Simulation summary

Crystal, Space group, System, Functional, Result
ordered Ge₀.₇₅Si₀.₂₅O₂, C2/m, +1.5% uniaxial strain along [100], PET-OMat-S+D3(BJ) (machine-learned potential), energy relative to the unstrained structure 1.195 meV per atom; uniaxial normal stress (compression negative) 2.841 GPa
AlAs, -, "-4.5% biaxial strain in the (001) plane, other dimensions held", CHGNet 0.3.0+D3(BJ) (machine-learned potential), "energy relative to the unstrained structure 48.07 meV per atom; average in-plane normal stress (+ tensile, − compressive) -8.755 GPa"
Mg₂HgCdSe₄, Pmm2, +1.5% shear strain between [010] and [100], RPBE, energy relative to the unstrained structure 0.193 meV per atom; σ_shear 0.140 GPa
CdLi₂SiO₄, C2/m, +2.4% biaxial strain in the (001) plane, DFT-PBE, "energy relative to the unstrained structure 6.888 meV per atom; average in-plane normal stress (+ tensile, − compressive) 4.304 GPa"